With PBEsol, we obtain for cubic ordered SrSe0.25S0.75 in Pm-3m, #221 a bulk modulus of 51 GPa.

With PBE+D3(BJ), we obtain for a sheet of monoclinic ZrPtP2F2 in Pm, #6 (1 layer) (remark: doubtful) a work function of 4.76 eV.

With PET-OMAD-S (machine-learned potential), we obtain for trigonal CaAgGaSb2 in P3m1, #156 a volume of 26.1 Å³ per atom.

Calculations on a (11-20)-oriented trigonal SrGaAl2As surface in P3m1, #156 (8.5 Å film) with LDA (remark: doubtful: it includes the strain energy of another functional's geometry) yield a surface energy of 0.75 J/m².